HSE06 run on Cu interstitial near the amorphous Al₂O₃/amorphous InGaZn₄O₇ interface, 1.8 Å inside a-Al₂O₃ from interface 1, O coordination number 4 (q = +3) and 4 (q = +1) (remark: one site in one model; shallow levels aren't counted) finished: q(E_F = E_VBM), a-InGaZn₄O₇ = 3 e, stable charge q with the Fermi energy at the amorphous InGaZn₄O₇ conduction-band edge = 1 e
r²SCAN+rVV10 run on adsorbate-free Pt (111) facet, C atom (in C12H9Co2O6; bonded to C and 2 Co, and to Pt of the surface) of reacted dicobalt hexacarbonyl tert-butylacetylene (split into C12H9Co2O6 (on Pt) and H (on Pt)), at a coverage of 0.94/nm² (remark: other products may be lower) finished: C-C bond distance = 1.41 Å, smallest bonded C–Co distance = 1.96 Å, max. C-Co bond distance = 1.97 Å, r(C_ads–Pt_surf) = 2.02 Å, Δz above the uppermost heavy atom of the adsorbate-free surface = 1.9 Å